Q: What does LDA give for AgInC4N4 (space group P-43m) (at 1.5 GPa)?
A: The lowest optical phonon at the zone centre (negative if imaginary) is -49.39 cm⁻¹, the mean electronic relative permittivity is 2.486, the long-wavelength refractive index (mean over directions) is 1.577 and the birefringence (extraordinary less ordinary index) is 0.000.